With GGA-PBEsol, we obtain for the (221) surface of B2 NiGa in Pm-3m (no spin) a work function of 4.70 eV.

With r²SCAN, we obtain for CsErZnO3 in #63 a bulk modulus of 58 GPa.

With r²SCAN+rVV10, we obtain for the CaTh2As3(010) surface in #71 a surface energy of 0.90 J/m2.

With r²SCAN, we obtain for the Co4Ga3Ge(11-20) surface in #146 a surface energy of 1.72 J/m2.

Calculations on gold(I) iodide in #138 with r²SCAN+D4 yield a density of 8.19 g/cm³ and an energy above competing phases of -10 meV/atom. When it is measured, the density is 8.25 g/cm³ (tetragonal).

Calculations on Gd2Co2GaC in #71 with r²SCAN (remark: the magnetic order is undecided) yield a largest atomic moment of 7.01 μB, a magnetisation of 0.00 T, a size of the spin polarisation at Fermi level of 0.00 % and a lead of parallel spins over the best other order of -1 meV per magnetic atom.

With DD-r²SCANH with spin-orbit coupling, we obtain for NaInS2 in #122 an excess of the least direct gap over the band gap by DD-r2SCANH of 0.00 eV.

Calculations on Sr7Pd24ZrO32 in Im-3 with r²SCAN yield a magnetic moment of 0.00 μB/atom.

Calculations on the HfWSi(11-21) surface in #189 with the study of adsorption in HSE06 (starting from r²SCAN's structures) (remark: on one of two sides that nearly tie) yield an adsorption energy of H by HSE06 of -1.307 eV.

With HSE, we obtain for MgTeO4 in #14 a formation energy of -1.62 eV/atom.

Calculations on Ti2Sn3 in Fmmm with r²SCAN yield a volume of 21.4 Å³/atom.

With r²SCAN, we obtain for BaAu2S2 in #141 a bulk modulus of 39 GPa.

With DD-r²SCANH with spin-orbit coupling, we obtain for NaBa4Al2B8O18Br3 in #102 a computed band gap of 6.59 eV.

With r²SCAN, we obtain for the Nd2Mn4Ir13(10-11) surface in #160 a surface energy of 2.04 J/m2.

With r²SCAN, we obtain for Sr3Cu2Sc2O5S2 in #139 a computed band gap of 2.27 eV. Experimentally, it has an optical gap of 3.1 eV (polycrystal, direct, bulk sample).

Calculations on GdAsTe in Pnma with r²SCAN+rVV10 yield a largest atomic moment of 7.05 μB, a magnetisation of 0.00 T and a lead of parallel spins over the best other order of -6 meV per magnetic atom.

With r²SCAN, we obtain for Ta8Ir in I4/mmm (remark: 64% if the elements aren't told apart) a share of the equilibrium shape on its main form of face of 39.3 %.

Calculations on Sr2Au3Sn5 in #36 with r²SCAN+rVV10 yield a magnetic moment of 0.00 μB/atom.

Calculations on ZrBe2 in #191 with r²SCAN+rVV10 yield a formation energy of -0.18 eV/atom.

Calculations on the CaNi5B2(001) surface in #71 (NSP calculation) with r²SCAN yield a surface energy of 2.04 J/m2.

With r²SCAN+rVV10, we obtain for MnPd6Bi in P4/mmm (remark: the magnetic order is undecided) a magnetic moment of 0.62 μB/atom.

With r²SCAN+rVV10, we obtain for Ti2GaN in #194 a shear modulus of 124 GPa and a Young's modulus of 300 GPa.

With r²SCAN+rVV10, harmonic, we obtain for Cu16Cd8Sn7SiTe32 in #121 a lowest optical phonon at Γ (negative if imaginary) by r2SCAN of 33 cm⁻¹, a highest phonon at Γ without the LO shift by r2SCAN of 338 cm⁻¹, a most imaginary phonon (negative, or 0 if there is none) by r2SCAN of 0 cm⁻¹, a top of the phonon spectrum by r2SCAN of 338 cm⁻¹, a mean phonon frequency by r2SCAN of 118 cm⁻¹ and a ratio of the lowest phonon gap's upper edge to its lower (1 if there is no gap) by r2SCAN of 1.61.

With r²SCAN, we obtain for VFeAs2 in #11 a bulk modulus of 96 GPa.

Calculations on benitoite-type KMgP3O9 with r²SCAN yield a depth of the self-trapped hole's level of 2.21 eV and a hole self-trapping energy of 0.823 eV.

Calculations on an iron interstitial defect in 3C-silicon carbide in #216 with the study of a defect (r²SCAN, against HSE06's band edges, with one trapped carrier's self-interaction removed) yield a defect's formation energy in mid-gap, under the growth that favours it of 4.85 eV and an interstitial's formation energy in mid-gap, from its element of 4.76 eV.

With r²SCAN, we obtain for Cu2SnTeS2 in #44 a formation energy of -0.31 eV/atom.

With r²SCAN, we obtain for α-NiMoO4 in C2/m a volume of 12.1 Å³/atom.

With r²SCANh, we obtain for TiAl35As18P18 in #6 (remark: the magnetic order is undecided) a largest atomic moment of 0.79 μB and a magnetisation of 0.01 T.

Calculations on CdGaSbTe in #160 with r²SCANh yield a magnetic moment of 0.00 μB/atom.

Calculations on ZrTiN2 in #123 with HSE yield a computed band gap of 0.00 eV.

Calculations on NaZn2F6 in P-31m with r²SCAN yield a volume of 12.7 Å³/atom.